First-principles data

| Formula | Space group | Functional | Lowest optical phonon at the zone centre (negative if imaginary) [cm⁻¹] |
|---|---|---|---|
| Ga6NP4As | P3m1, no. 156 | GFN1-xTB (tight binding) | 37.67 |